Computed values

According to DFT (r2SCAN), Ca2BiMnTe4 (space group Imma) has a computed Eg of 0.00 eV.

At the DFT (r2SCAN) level, the (210) surface of GeSi11C12 (space group Pm) shows a surface energy per unit area of 2.69 J m-2.

According to hybrid DFT (HSE06), Ba5Bi6 (space group Fdd2) has a computed direct gap Eg^dir of 0.90 eV.

According to r2SCAN+U, LiBa4IrW2O12 (space group P4/mmm) has a bulk modulus B of 140 GPa.

According to hybrid DFT (HSE06), WO3 (space group P6cc) (element: H) has an average binding energy per H atom in the voids of 0.44 eV, a volume expansion upon H insertion of -0.1 % and a computed Eg after H filling of 0.00 eV.

According to r2SCAN+rVV10, (OF2)(PF5) (space group P-1) has a density of 2.48 g/cc and a cohesive energy of 3.29 eV per atom.

At the DFT (r2SCAN) level, TiGe3O8(010) (space group Cmmm) shows an ionisation energy of 8.09 eV.

According to hybrid DFT (HSE06), Hf2GaSb (space group P21) has a computed Eg of 0.00 eV.